DFT results

RuO$_2$F (space group #52) / DFT (r2SCAN) / energy separation to the next valence band of the same spin 0.00 eV
Sc$_6$PtAs$_2$S$_3$ (space group #12) / DFT (r2SCAN) / shortest Sc–S distance 2.63 Å / shortest Sc–As distance 2.67 Å / shortest Sc–Pt distance 2.67 Å
RbInSb (space group C2/m) / r2SCAN+rVV10 / energy separation between the two highest valence bands 0.57 eV
ZnGeO3 (space group Amm2) / DFT (r2SCAN) / hole effective mass along the a axis 0.77 m₀ / effective hole mass parallel to b 2.6 m₀
Hf3Cu4Si6 (space group I4/mmm) / DFT (r2SCAN) / shortest Si–Si bond length 2.29 Å / shortest Cu–Si distance 2.31 Å / shortest Hf–Si distance 2.72 Å
Ir$_2$Sn$_3$ (space group #15) / DFT (r2SCAN) / average interband ε₂ between 800 and 2500 nm 21
LaPtAu$_4$ (space group #160) / DFT (r2SCAN) / L* 77 / CIELAB red-green coordinate a* 3 / b* (CIELAB color) -1 / C*$_{ab}$ 4
Ca$_3$Mg$_4$Ge$_4$ (space group #71) / DFT (r2SCAN) / electronic density of states at the Fermi level N(E$_F$) 0.11 per eV per atom
Ni2IrTe4 (space group C2/m) / DFT (r2SCAN) / average Bader volume of Ni 12.6 Å³ / average Bader volume of Ir 19.6 Å³ / average Bader volume of Te 25.7 Å³
tetragonal Sc2TiAlO (space group P4/mmm) / DFT (r2SCAN) / slope of ln(magnetic moment) vs. ln(volume) 1.97 / bulk modulus −V(∂P/∂V) 114 GPa
Sc$_3$MgN (space group #12) / DFT (r2SCAN) / cell volume per atom 19.0 A^3/atom
CaPd$_3$Au (space group #74) / DFT (r2SCAN) / abs. cross section per particle volume (small sphere in water, 400–700 nm) 21 μm²/μm³ / abs. cross section per particle volume (small sphere in water, 700–1350 nm) 6.0 μm²/μm³
LaY$_3$Pd$_2$ (space group #26) / DFT (r2SCAN) / n(Pd 4d) per atom summed over filled states 9.2 / DOS-weighted average of E − E$_F$ over occupied Pd 4d states -3.45 eV
perovskite-type copper(II) tantalate (space group #47) / r2SCAN shifted to the HSE06 gap / photon energy hν at the 1 per micron onset of direct absorption 3.76 eV / calculated absorption onset relative to the band gap 0.54 eV / photon energy hν at the 10 per micron onset of direct absorption 3.90 eV / direct contribution to the absorption coefficient at 589 nm 0.00 per μm / ideal solar conversion efficiency of a 0.5 micron thick PV cell without phonon-assisted absorption 0.8 %
Y$_2$Mg$_3$In (space group #69) / DFT (r2SCAN) / slope of ln(magnetic moment) vs. ln(volume) 0.53 / bulk modulus −V(∂P/∂V) 48.1 GPa
Ce2GeTaN5 (space group Cmc21) / DFT (r2SCAN) / μ$_{0M}$ 0.075 T / spin polarization at E$_F$ 6 %